Relaxed structures from a DFT study of these cases:
- solid In(C4H10NO)(tBu)2 (C4H10NO has SMILES CNCCC[O-]); molecular crystal, hypothetical packing copied from the Ga analogue
- gaseous In(C4H10NO)(tBu)2 (C4H10NO has SMILES CNCCC[O-]); hypothetical packing copied from the Ga analogue

They can include metastable forms, forms that only their symmetry keeps from distorting, and reference structures, such as a clean host or a free molecule. Many lattices were held, and may come from another functional.

The crystal (InC12H28NO), relaxed in rev-vdW-DF2 with the lattice free:
{"group": "Pbcn", "cell": {"a": 9.859, "b": 19.351, "c": 15.986}, "sites": [["C", "8d", 0.0168, 0.0947, 0.5906], ["C", "8d", 0.0486, 0.2644, 0.1379], ["C", "8d", 0.0644, 0.3714, 0.4028], ["C", "8d", 0.0778, 0.4314, 0.8751], ["C", "8d", 0.1284, 0.2008, 0.1101], ["C", "8d", 0.147, 0.3119, 0.8312], ["C", "8d", 0.1683, 0.0828, 0.6063], ["C", "8d", 0.1818, 0.0929, 0.3393], ["C", "8d", 0.1899, 0.3768, 0.8787], ["C", "8d", 0.2011, 0.0993, 0.6975], ["C", "8d", 0.2039, 0.0071, 0.5886], ["C", "8d", 0.2204, 0.2875, 0.5931], ["H", "8d", 0.0105, 0.4019, 0.355], ["H", "8d", 0.0127, 0.0815, 0.9741], ["H", "8d", 0.0135, 0.1488, 0.8979], ["H", "8d", 0.0195, 0.4121, 0.6002], ["H", "8d", 0.0395, 0.286, 0.4746], ["H", "8d", 0.0447, 0.0616, 0.8671], ["H", "8d", 0.0499, 0.2484, 0.3346], ["H", "8d", 0.0546, 0.2881, 0.8574], ["H", "8d", 0.0593, 0.4474, 0.8092], ["H", "8d", 0.0807, 0.1779, 0.054], ["H", "8d", 0.0881, 0.4054, 0.456], ["H", "8d", 0.0971, 0.13, 0.3383], ["H", "8d", 0.1046, 0.2923, 0.1874], ["H", "8d", 0.1053, 0.4784, 0.9104], ["H", "8d", 0.1206, 0.1619, 0.1606], ["H", "8d", 0.1255, 0.3246, 0.7648], ["H", "8d", 0.143, 0.0277, 0.1294], ["H", "8d", 0.1434, 0.064, 0.7392], ["H", "8d", 0.1464, 0.046, 0.372], ["H", "8d", 0.1609, 0.3524, 0.3761], ["H", "8d", 0.172, 0.3393, 0.5892], ["H", "8d", 0.1726, 0.1526, 0.715], ["H", "8d", 0.1754, 0.262, 0.6491], ["H", "8d", 0.1828, 0.0078, 0.0232], ["H", "8d", 0.1883, 0.496, 0.6014], ["H", "8d", 0.1905, 0.4081, 0.2125], ["H", "8d", 0.2023, 0.0777, 0.2733], ["H", "8d", 0.2271, 0.272, 0.8319], ["In", "8d", 0.2271, 0.3508, 0.0119], ["N", "8d", 0.0211, 0.3133, 0.0685], ["O", "8d", 0.1909, 0.2505, 0.519]]}

A free molecule (12 C, 28 H, 1 In, 1 N and 1 O atoms), relaxed in rev-vdW-DF2:
43
pbc="F F F"
H 3.137 -2.59 1.221
H 3.206 -1.436 -0.132
H 2.016 -2.761 -0.156
H 1.576 0.535 2.665
H 2.934 0.516 1.514
H 2.887 -0.653 2.858
H 0.076 -2.773 1.545
H -0.112 -1.422 2.696
H 1.247 -2.553 2.868
H 1.653 2.236 -3.432
H 0.939 0.6 -3.34
H 2.484 0.951 -2.522
H 1.71 3.729 -1.349
H 2.522 2.439 -0.429
H 1.016 3.158 0.189
H -1.194 2.768 -1.054
H -1.248 1.652 -2.458
H -0.473 3.25 -2.599
H -1.139 -2.931 -0.492
H -1.856 -2.871 -2.117
H -3.245 -0.899 -1.433
H -3.583 -2.389 -0.531
H -2.894 1.414 2.086
H -1.312 2.11 1.601
H -1.371 0.616 2.574
H -2.152 -1.532 1.382
H -3.646 -0.617 1.076
H -2.229 0.92 -0.238
O -0.606 -1.3 -1.706
C 2.516 -2.025 0.495
C 2.261 -0.125 2.108
C 0.624 -2.012 2.124
C 1.49 1.362 -2.765
C 1.534 2.825 -0.727
C -0.624 2.384 -1.92
C -1.553 -2.233 -1.261
C -2.827 -1.597 -0.682
C -1.864 1.174 1.765
C -2.654 -0.874 0.652
C 1.513 -1.139 1.239
C 0.724 1.791 -1.51
N -1.843 0.365 0.535
In 0.36 -0.062 -0.338

A free molecule (12 C, 28 H, 1 In, 1 N and 1 O atoms), relaxed in rev-vdW-DF2:
43
pbc="F F F"
H 3.178 -1.494 -0.111
H 1.985 -2.817 -0.065
H 3.119 -2.588 1.293
H 2.886 -0.587 2.849
H 1.58 0.599 2.616
H 2.929 0.525 1.457
H 0.051 -2.743 1.643
H -0.113 -1.348 2.744
H 1.239 -2.483 2.944
H 1.566 1.822 -3.701
H 0.73 0.267 -3.422
H 2.36 0.54 -2.754
H 1.301 3.064 -0.128
H 1.92 3.452 -1.752
H 2.688 2.166 -0.79
H -1.024 2.781 -1.169
H -1.283 1.578 -2.476
H -0.389 3.086 -2.795
H -1.387 -2.88 -0.242
H -2.172 -2.857 -1.837
H -3.365 -0.739 -1.218
H -3.776 -2.141 -0.21
H -2.663 1.729 2.146
H -1.063 2.277 1.541
H -1.178 0.844 2.597
H -2.181 -1.292 1.575
H -3.619 -0.285 1.289
H -2.168 1.067 -0.179
O -0.78 -1.375 -1.578
C 2.493 -2.054 0.548
C 2.257 -0.087 2.081
C 0.612 -1.966 2.187
C 1.386 1.018 -2.955
C 1.716 2.618 -1.048
C -0.558 2.288 -2.042
C -1.778 -2.197 -1.036
C -2.968 -1.424 -0.445
C -1.673 1.395 1.785
C -2.672 -0.64 0.832
C 1.498 -1.133 1.261
C 0.763 1.606 -1.685
N -1.781 0.524 0.603
In 0.337 -0.118 -0.35
